Calculated properties

r²SCAN predicts that a Hg substitutional on Ga (Hg_Ga) (next to 1 As and 3 P) in Ga3P2As in P63mc (sublattice concentration 1/24) has a unit-cell edge length a of 3.898 Å, a unit-cell edge length c of 19.37 Å, a ⟨dNN⟩ (dopant site, 4-fold coordination) of 2.514 Å and a ΔV_atom/V_atom of 0.811 %. N12-SX gives a slab cut parallel to the (11-20) plane of BaTiF6 (t ≈ 7 Å, outermost F atoms replaced with Cl) a computed direct band gap of 4.122 eV.